Computed values

- CrTi₅ZrN₇ in I4mm, tetragonal, under +3.6% shear between [001] and [100]: MACE-MPA-0 (machine-learned potential) strain energy per atom 3.776 meV per atom, τ 3.411 GPa
- In₃Ga₂Al₂As₇ in R3m, rhombohedral, +0.5% (0001) biaxial strain: PET-OMat-S (machine-learned potential) strain energy per atom 0.466 meV per atom, average in-plane stress (tensile positive) 0.578 GPa
- KTaO₃ in Pm3̄m, cubic, -3% [111] uniaxial strain: PET-OMat-S (machine-learned potential) strain energy per atom 9.325 meV per atom, σ_uniaxial (tensile > 0) -7.670 GPa
- In4AlAs5 in R3m, +3% shear strain between [0001] and [1-100]: r²SCAN strain energy per atom 2.068 meV per atom, τ 0.802 GPa
- Sr2ZrSnO6 in I4/m, +1.5% biaxial strain in the (001) plane: r²SCAN strain energy per atom 5.154 meV per atom, average in-plane stress (tensile positive) 4.225 GPa
- MgAl₃ in Cmmm, orthorhombic, -3% (001) biaxial strain: r²SCAN (remark: doubtful) strain energy per atom 15.35 meV per atom
- NaTi₂CAs in P4mm, tetragonal, -1.2% [100] uniaxial strain: PBEsol strain energy per atom 0.909 meV per atom, σ_uniaxial (tensile > 0) -1.265 GPa
- TaMo₅ in P2/m, monoclinic, +3% axial strain along [010] at fixed cross-section: SevenNet-l3i5 (machine-learned potential) strain energy per atom 14.36 meV per atom, σ_uniaxial (tensile > 0) 9.124 GPa
- 3R-CuInO₂, -3% [0001] uniaxial strain: PET-OMat-S+D3(BJ) (machine-learned potential) strain energy per atom 9.457 meV per atom, σ_uniaxial (tensile > 0) -7.203 GPa
- CoNiCuSn in P2₁/m, monoclinic, +0.75% [001] uniaxial strain: MACE-MPA-0 (machine-learned potential) strain energy per atom 0.410 meV per atom, σ_uniaxial (tensile > 0) 1.264 GPa
- CdHg2Zn2Te5 in Imm2, +2.25% uniaxial strain along [100]: r²SCAN strain energy per atom 2.390 meV per atom, σ_uniaxial (tensile > 0) 1.035 GPa
- rock-salt SrTe, +2% [111] uniaxial strain: CHGNet 0.3.0 (machine-learned potential) strain energy per atom 0.503 meV per atom, σ_uniaxial (tensile > 0) 0.219 GPa
- Ga₃AlP₄ in Pmm2, orthorhombic, under +2.25% shear between [100] and [010]: PBEsol strain energy per atom 1.137 meV per atom, τ 0.802 GPa
- Sr2MnO4 in I4/mmm, +2% uniaxial strain along [110], other dimensions held: PET-OMat-S (machine-learned potential) strain energy per atom 3.150 meV per atom, σ_uniaxial (tensile > 0) 3.606 GPa
- Bi7Sb in R3m, +2% uniaxial strain along [0001], other dimensions held: r²SCAN strain energy per atom 1.197 meV per atom, σ_uniaxial (tensile > 0) 0.530 GPa
- InGa2Al3N6 in P3m1, -1% uniaxial strain along [0001]: PET-MAD-S 1.6+D3(BJ) (machine-learned potential) strain energy per atom 1.114 meV per atom, σ_uniaxial (tensile > 0) -3.158 GPa
- MnSiCO in Cm, monoclinic, +1.5% (001) biaxial strain: MACE-MPA-0 (machine-learned potential) strain energy per atom 4.235 meV per atom, average in-plane stress (tensile positive) 3.672 GPa
- CuMnSb in I4̄m2, tetragonal, +3% axial strain along [110] at fixed cross-section: SevenNet-0 (machine-learned potential) strain energy per atom 5.171 meV per atom, σ_uniaxial (tensile > 0) 2.861 GPa
- rock-salt TiN, -3% [001] uniaxial strain: PET-OMat-S (machine-learned potential) strain energy per atom 14.36 meV per atom, σ_uniaxial (tensile > 0) -16.87 GPa
- In₃PAs₂ in Pmm2, orthorhombic, (001)-plane biaxial strain: +2%, cell clamped out of plane: r²SCAN strain energy per atom 8.905 meV per atom, average in-plane stress (tensile positive) 2.476 GPa
- rutile SnO₂ in P4₂/mnm, tetragonal, +0.75% (110) biaxial strain: rigid-ion Morse (force field) strain energy per atom 2.124 meV per atom, average in-plane stress (tensile positive) 3.723 GPa
- Ag₂PbGeSe₄ in I4̄, tetragonal, +2% [110] uniaxial strain: PBE strain energy per atom 0.832 meV per atom, σ_uniaxial (tensile > 0) 0.443 GPa
- CdSnO₃ in C2/m, monoclinic, +2.4% axial strain along [010] at fixed cross-section: MACE-MPA-0 (machine-learned potential) strain energy per atom 4.506 meV per atom, σ_uniaxial (tensile > 0) 4.147 GPa
- orthorhombic perovskite BaTiO₃, (100)-plane biaxial strain: +2.4%, cell clamped out of plane: revPBE strain energy per atom 6.446 meV per atom, average in-plane stress (tensile positive) 2.857 GPa
- TaNbO₅ in Pmm2, orthorhombic, -1% [001] uniaxial strain: SevenNet-0+D3(BJ) (machine-learned potential) (remark: doubtful) strain energy per atom 1.151 meV per atom, σ_uniaxial (tensile > 0) -2.879 GPa
- BiSbTe₃, 2D form, in-plane εxx = εyy = +4.5%: PBEsol strain energy per atom 26.74 meV per atom, mean in-plane 2D stress (positive = tensile) 2.835 N/m
- ScInAl₂O₆ in R3, rhombohedral, -1.5% [0001] uniaxial strain: SevenNet-0 (machine-learned potential) strain energy per atom 1.395 meV per atom, σ_uniaxial (tensile > 0) -2.892 GPa
- NbW in Cmmm, -1.5% uniaxial strain along [010]: PET-OMat-S (machine-learned potential) strain energy per atom 2.035 meV per atom, σ_uniaxial (tensile > 0) -2.545 GPa
- GeS, 2D form, in-plane εxx = εyy = +2%: MACE-MPA-0 (machine-learned potential) strain energy per atom 4.421 meV per atom, mean in-plane 2D stress (positive = tensile) 0.811 N/m
- Na₂Zn₂CSe in P4mm, tetragonal, -2.4% [001] uniaxial strain: PET-OMat-S (machine-learned potential) strain energy per atom 2.184 meV per atom, σ_uniaxial (tensile > 0) -1.312 GPa
- gamma-Si3N4 in Fd-3m, +1% biaxial strain in the (001) plane, other dimensions held: CHGNet 0.3.0 (machine-learned potential) strain energy per atom 2.056 meV per atom, average in-plane stress (tensile positive) 3.910 GPa
- TiIrO₄ in Pmmm, orthorhombic, -1% [010] uniaxial strain: MACE-MPA-0 (machine-learned potential) strain energy per atom 1.079 meV per atom, σ_uniaxial (tensile > 0) -3.198 GPa